* Hg3GeS2Se2 (Cmmm): TASK reflectivity R(λ = 589 nm) 36.65 %, refractive index at a wavelength of 589 nm 3.124, imaginary refractive index (589 nm) 1.648, refractive index at a wavelength of 193 nm 1.129, imaginary refractive index (193 nm) 1.684
* MgZn3S2Se2 (Cmm2): DFT-PBEsol formation energy per atom -0.86 eV atom⁻¹
* In2AlN2As (P3m1), +1% biaxial strain in the (0001) plane: GAM (remark: doubtful) strain-induced change in total energy 1.538 meV/atom
* WFe2Ni (P4/mmm): r2SCAN-L magnetization M 0.46 μB/atom
* S (Pm-3m), at 1.5 GPa: DFT-PBEsol calculated VBM–CBM gap 0.00 eV; vs measured: S (Fddd) at ambient pressure: band gap = 2.65 eV (direct)
* HfV2C2 (R-3m), -3% axial strain in the [11-20] direction: PET-OMAD-S (machine-learned potential) strain-induced change in total energy 11.66 meV/atom, uniaxial tensile stress (negative in compression) -11.68 GPa
* ilmenite-type ZnSnO3 (R-3), -0.5% axial strain in the [0001] direction: DFT-r2SCAN direction-averaged hole mass mh (harmonic mean) 2.721 m₀, strain-induced change in total energy 0.207 meV/atom, uniaxial tensile stress (negative in compression) -0.945 GPa
* MnPd4Ni (P-1): DFT-r2SCAN DOS near EF (about ±0.4 eV) 0.716 states/eV per atom, spin polarization P close to the Fermi level -37.89 %, largest single-site spin moment (m_max) 4.231 μ_B
* 3C-SiC (F-43m), biaxially strained by +2% in the (111) plane: GLLB-SC electron effective mass m* 0.31 m₀; vs measured: unstrained SiC (3C, F-43m): electron mass = 0.32 m_e (conductivity)
* 18R-ZnS: DFT-r2SCAN median energy of optical transitions 6.833 eV
* C14H8Fe2N6O4S4 (P-1): rVV10 largest single-site spin moment (m_max) 1.041 μ_B
* SnHg2STe2 (P3m1): PET-MAD-S 1.6 (machine-learned potential) lowest ω_opt(Γ) (< 0 if imaginary) 23.15 cm-1